Task: estimate the DFT-LDA result for orthorhombic CoNiAlAs in Pmc2$_{1}$.
Answer: density of states N(E) averaged over approximately E$_{F}$ ± 0.2 eV 0.317 states/eV per atom

Q: What does GGA-PBE give for a (110)-oriented film of niobium (Nb) (thickness ≈ 9 Å)?
A: The density of states N(E) averaged over approximately E$_{F}$ ± 0.2 eV is 1.338 states/eV per atom.